DFT results

polar orthorhombic HfO2 (Pca21), nearest-neighbor Zr_Hf–Y_Hf pair, charge +1, spin 1, about C1 symmetry, nucleus: O with 3 Hf at 2.13 to 2.27 Å and 1 O at 2.34 Å, with the most spin by r2SCAN on HSE06 geometries (remark: the electron may be partly the host's own; in a test radical the isotropic part was over 25% off the all-electron value) -> ¹⁷O Fermi contact term -39.1 MHz, ¹⁷O anisotropic HFCC A_aniso (A∥ = A_iso + 2A_aniso) -40.6 MHz
α-Al2O3 (R-3c), Os on Al's site, charge +3, spin 1, about C1 symmetry, nucleus: O with 1 Os at 1.94 Å and 3 Al at 1.94 to 2.15 Å, 1.94 Å from the atom with the most spin by DD-PBE0 on HSE06 geometries -> ¹⁷O Fermi contact term -3.22 MHz, ¹⁷O anisotropic HFCC A_aniso (A∥ = A_iso + 2A_aniso) -5.32 MHz, ¹⁷O nuclear quadrupole coupling e²Qq/h 3.77 MHz, integrated spin magnetization in the atom's Voronoi volume 0.063 electrons